Calculated properties

[rev-vdW-DF2] surface decomposition of SiBr3N(CH3)2* to SiBr2N(CH3)2* + Br* on the Si termination of NbSi2(10-12) (remark: not checked against measurements): surface reaction energy ΔE, each adsorbate in its own cell = -1.71 eV
[RPBE//rev-vdW-DF2] CH3CHO* + O* → CH2CHO* + OH* on Mo(110) (remark: not checked against measurements): surface reaction energy ΔE, each adsorbate in its own cell = 0.76 eV
[RPBE//r2SCAN+rVV10] hydroxylated m-HfO2(-111) (2.3 terminal OH nm⁻², 2.3 bridging OH nm⁻²), reaction O-H* + O-HfBr3* → (O)2HfBr2* + HBr (later ligand exchange; following O-H* + HfBr4 → O-HfBr3* + HBr; the grafted Hf is bonded to two O and one OH of the surface), cell cross-section 1.31 nm² parallel to the surface (remark: not checked against measurements; other bonds change too): energy of reaction to the separated products = 1.43 eV, energy of reaction to the adsorbed products (desorption not included) = 1.41 eV, desorption energy of the gaseous product = 0.01 eV
[optB88-vdW//r2SCAN+rVV10] bare TiN(100), reaction RuO4 → RuO3* + O* at a full inhibitor layer of pivalic acid (bound by tBuCOOH → C5H9O2* + ½ H2; 3.9 per nm²), 1.78 nm² cell (remark: not checked against measurements; the reference layer relaxed to a lower form): ΔE_rxn (separated reactants → adsorbed products) = -2.85 eV
[optB88-vdW//r2SCAN+rVV10] bare W(110), reaction Mo(CO)6 → Mo(CO)6* (between the inhibitors) at a full inhibitor layer of ethanol (bound by EtOH → C2H5O* + ½ H2; 6.7 per nm²), 1.48 nm² cell (remark: not checked against measurements; the inhibitors move aside, over an unknown barrier): ΔE_rxn (separated reactants → adsorbed products) = -0.81 eV
[rev-vdW-DF2] CH3CH* + O* → CH3C* + OH* on Rh(111) (remark: not checked against measurements): surface reaction energy ΔE, each adsorbate in its own cell = -0.50 eV
[r2SCAN+rVV10//rev-vdW-DF2] elementary step *BN → *B + *N on the Al-terminated (100) surface of RuAl (remark: not checked against measurements): surface reaction energy ΔE, each adsorbate in its own cell = 1.71 eV
[HSE06-D3(BJ)//r2SCAN+rVV10] amorphous Si3N4 with 4.3 NH2 and 4.3 NH per nm², reaction NH2* + Si(OH)(OtBu)3 → C12H27O4Si* + NH3 (Si(OH)(OtBu)3 = tris(tert-butoxy)(hydroxy)silane), 1.16 nm² cell (remark: not checked against measurements; its edge-sharing tetrahedra may be unusually reactive; one patch of a glass that a learned potential made; the slab has a lower form): ΔE_r for non-interacting reactants going to non-interacting products = -1.66 eV, E(separated products) − E(separated reactants), with the surface annealed = -1.87 eV
[RPBE//rev-vdW-DF2] reaction Ru(CH2CHCH2)2(cod)* + O* → Ru(cyclo[CCH2CH2CHCHCH2CH2CH])(CH2CHCH2)2* + OH* on Ru(0001), cod: 1,5-cyclooctadiene (remark: this method puts whole depositions too far uphill): surface reaction energy ΔE, each adsorbate in its own cell = -0.22 eV
[rev-vdW-DF2] CH3CH* → CH2CH* + H* on Ir(211) (remark: not checked against measurements): surface reaction energy ΔE, each adsorbate in its own cell = -0.56 eV
[RPBE//r2SCAN+rVV10] Si(001)-(2×1)-Cl surface with SB steps (rebonded), reaction Si2H6(g) + Cl* → SiH3* + SiH3Cl(g) (exchange with a surface group; the two bonds swap partners) at a surface Si atom that is rebonded to a step, cell cross-section 4.73 nm² parallel to the surface (remark: not checked against measurements; other bonds change too; the product isn't quite the equation's): energy change on going from the separated reactants to the separated products = -0.14 eV, E_rxn with the gaseous product still adsorbed, relative to the separated reactants = 2.53 eV
[r2SCAN+rVV10] α-cristobalite SiO2(101) surface with 4.9 NH2 groups per nm², reaction N-H* + MoCl5 → N-MoCl4* + HCl, cell footprint 1.63 nm² (remark: not checked against measurements; the adsorbed by-product has given its proton to another atom; the slab has a lower form; the surface is metastable, as it has a lower form): ΔE_rxn (separated reactants → adsorbed products) = -1.31 eV, desorption energy of the gaseous by-product = 0.89 eV
[rev-vdW-DF2] splitting of adsorbed CH2N into adsorbed CH2 and one nitrogen adatom on the silicon-terminated (10-11) plane of hexagonal MoSi2 (remark: not checked against measurements): surface reaction energy ΔE, each adsorbate in its own cell = -0.13 eV
[rev-vdW-DF2] MeC(NMe)2* + N2H4* → MeC(NMe)(NHMe)* + NH2NH* on Ni(111), HMe-amd: N,N'-dimethylacetamidine, Me-amd: N,N'-dimethylacetamidinate (remark: not checked against measurements): surface reaction energy ΔE, each adsorbate in its own cell = -0.23 eV
[RPBE//rev-vdW-DF2] AlH(CH3)(ads) → AlH(ads) + CH3(ads) on mixed-terminated (Al/Rh) RhAl(110) (remark: this method puts whole depositions too far uphill; a bond is so stretched that an adsorbate may be little more than its pieces): surface reaction energy ΔE, each adsorbate in its own cell = 1.11 eV
[r2SCAN+rVV10//rev-vdW-DF2] the reaction Al(N(CH3)2)I* → AlI* + N(CH3)2* on Al/Sc-terminated Al3Sc(111) (remark: this method puts whole depositions too far uphill): surface reaction energy ΔE, each adsorbate in its own cell = 0.30 eV
[r2SCAN on r2SCAN+rVV10 geometries] OSG (SiCOH) with one methyl group per Si atom (modeled as Si22C22O33H66), reaction Si-CH3 + H2 → Si-H + CH4 of one molecule with one Si-CH3 bond, one bond chosen for product stability, 1.85 Å long, coordination 3 O + 1 C at the attacked Si and 3 H + 1 Si at the leaving C, angles to the bond at that C 110°, 110°, 113° (remark: the same calculation in r2SCAN+rVV10 missed its lab check on reaction energies; the glass is a bond-switching model): E(reacted glass) + E(gas-phase by-product) − E(pristine glass) − E(gas-phase reactant) = -0.30 eV
[RPBE//rev-vdW-DF2] CH3C(N)NC(CH2)O* → CH3C(N)NCCH2* + O* on Cu(111) (remark: not checked against measurements): surface reaction energy ΔE, each adsorbate in its own cell = 1.08 eV
[rev-vdW-DF2 on r2SCAN+rVV10 geometries] a-SiN:H ([H] = 20 at.%, cell composition Si44N62H26), reaction Si-H + H2S → Si-SH + H2 of one molecule with one Si-H bond, minimum over the sampled bonds of this type (remark: the same calculation in r2SCAN+rVV10 missed its lab check on reaction energies; the glass is a bond-switching model): E(reacted glass) + E(gas-phase by-product) − E(pristine glass) − E(gas-phase reactant) = -0.95 eV
[r2SCAN+rVV10] ScF3(100) at its fivefold site, ligand transfer F* + HCl → Cl* + HF, which hands Cl to a top Sc atom (originally bonded to 5 F), simulation cell with a 1.62 nm² cross-section parallel to the surface (remark: not checked against measurements): energy change of reaction, separated reactants to products after desorption = 0.04 eV, energy change from the separated reactants to the products as adsorbed, desorption not included = -0.54 eV, product desorption energy = 0.59 eV
[RPBE//rev-vdW-DF2] reaction of adsorbed Ir(CH2CHCH2) with adsorbed H to give adsorbed Ir and adsorbed CH3CHCH2 on Al/Ir-terminated IrAl(110) (remark: this method puts whole depositions too far uphill): surface reaction energy ΔE, each adsorbate in its own cell = 0.94 eV
[r2SCAN on r2SCAN+rVV10 geometries] amorphous fluorinated silicon oxide (SiOF) with 7 at.% fluorine (simulation cell Si36F8O68), reaction Si-O + HCl → Si-Cl + H-O of one molecule with one Si-O bond, at one 1.59 Å bond picked as typical, with the attacked Si bonded to 1 F and 3 O, and the leaving O to 2 Si at an angle of 153° to the bond (remark: the same calculation in r2SCAN+rVV10 missed its lab check on reaction energies; the glass is a bond-switching model; the attacked bond doesn't fully break): overall reaction energy from the free gas molecule and guest-free glass to the product (negative if downhill) = 1.37 eV
[rev-vdW-DF2] the reaction Ti(Cp)* → Ti(cyclo[CCHCHCHCH])* + H* on Si-terminated TiSi(210) (axes b < c < a) (remark: this method puts whole depositions too far uphill): surface reaction energy ΔE, each adsorbate in its own cell = 0.20 eV
[RPBE//rev-vdW-DF2] Al(CH3CH(CH2)CH3)Br* decomposition to Al(CH3CH(CH2)CH3)* + Br* on the aluminum-terminated (110) surface of Al3Ta (remark: this method puts whole depositions too far uphill): surface reaction energy ΔE, each adsorbate in its own cell = 0.30 eV